Simulation summary

Formula, Case, Functional, Remark, Result
"cleavage of hydrogen from surface-bound CH3NH2, with CH3NH and H both staying adsorbed, on NiAl(100) terminated by aluminum", -, harmonic transition-state theory on RPBE//rev-vdW-DF2, -, "log10 of the forward rate constant in s⁻¹ (200 °C) 5.5; log10 of the forward rate constant in s⁻¹ (300 °C) 6.9; log10 of the forward rate constant in s⁻¹ (400 °C) 7.8; log10 of the backward rate constant in s⁻¹ (300 °C, per site at unit coverages) -0.6; log10 of the reaction probability per collision from the gas (300 °C) -2.3"
oxidation of the Si–H bond in SiH(OH)2-H by HO2⁻ in water, "3 further explicit waters, etchant at 1 mol/L, multistep oxidation", LC-ωPBE-D3(BJ)/SMD//B3LYP-D4, this method missed its lab check; the change with temperature is unreliable, "log10 of the Eyring rate per bond in s⁻¹ (80 °C, 1 mol/L of etchant) -0.1"
the gas-phase oxidative addition RuCl4 + N2H4 → Ru(NH2)2Cl4, -, PBE0-D3(BJ)//ωB97X-D3(BJ) (ωB97X-V for some structures), the same calculation in ωB97M-V missed its lab check on activation energies; DFT didn't confirm the whole path; a ground state's spin is unsure; spin-contaminated; a lower saddle may exist, "transition-state enthalpy at 298 K (relative to the separated reactants, singlet path, step 1 of 2) -91.3 kJ/mol"
near-interface N dangling bond back-bonded to two Ga and one Al for SiO2 on polar Al0.25Ga0.75N faces, "0.8 Å into the Al0.25Ga0.75N from interface 2, the N face, (000-1), of Al0.25Ga0.75N against SiO2, total charge 0, reaction: N-H → bare N + H on a nearby anion", r²SCAN + harmonic transition-state theory, "one path at one site in one model; only H's modes are counted, with one too many at the saddle; no tunnelling; not checked against measurements", "kinetic isotope effect on the forward rate, hydrogen over deuterium (at 125 °C) 2.8; kinetic isotope effect on the forward rate, hydrogen over deuterium (at 400 °C) 1.7; kinetic isotope effect on the reverse rate, hydrogen over deuterium (at 125 °C) 2.7; kinetic isotope effect on the reverse rate, hydrogen over deuterium (at 400 °C) 1.7"
unterminated a-Al2O3 slab, "etch step (*Br)(*O)(*OH)2AlBr2 → the surface without it + AlBr3(g) (AlBr3 leaving; once the site has reacted with 3 HBr), at the Al that starts bonded to O at 1.86, O at 1.92, O at 1.96, Br at 2.42, Br at 2.60 and Br at 2.65 Å, whose 1.92 Å bond breaks, whose 1.86 Å bond breaks, whose 1.96 Å bond breaks, 1.11 nm² cell", r²SCAN+rVV10, not checked against measurements; one patch of a glass that a learned potential made, reaction energy (to the separated products) 2.74 eV
InAs, "point defect Nb_In, charge +1, 1 unpaired electron, no free-carrier scattering, 1e20 defects/cm³", HSE06 (partly with r²SCAN force constants) + T-matrix and Boltzmann transport, "the same calculation in r2SCAN missed its lab check on dopants that give free carriers; the defect's scattering is probably a little low; leaves out scattering by the defect's spin or reorientation; from a small supercell, whose images affect the defect strongly", reduction of the lattice thermal conductivity at 300 K 38 %; added thermal resistivity at 300 K 23 m K/kW
amorphous In-Ga-Zn oxide (In:Ga:Zn = 2:1:2), "In atom (bonded to 4 O; 3.82 Å from the defect) at an O vacancy (charge 0; the missing O was bonded to 1 In, 1 Ga and 1 Zn; nearest metals Ga at 1.7 Å, Zn at 1.8 Å, Zn at 2.6 Å, In at 2.9 Å and Ga at 3.7 Å)", DFT (r2SCAN), not checked against measurements; a learned potential made the glass; with the core hole its sign may differ, initial-state In 1s binding-energy shift (relative to its element's mean in the defect-free film) -0.01 eV; initial-state In 1s binding-energy shift (relative to the same atom without the defect) -0.15 eV
Ga-Zn-O in the amorphous phase (Ga:Zn at. ratio 5:1), "O atom (bonded to 3 Ga; 2.52 Å from the defect) at an O vacancy holding one H (charge -1; as H on metal; the missing O was bonded to 3 Ga; nearest metals Ga at 1.9 Å, Ga at 2.0 Å, Ga at 2.5 Å, Ga at 2.9 Å and Zn at 3.0 Å)", LAK on r²SCAN geometries, such values missed their lab check; a learned potential made the glass; metals trap two of the electrons; includes a lasting rearrangement of the glass, quadrupole coupling C_Q of ¹⁷O 5.34 MHz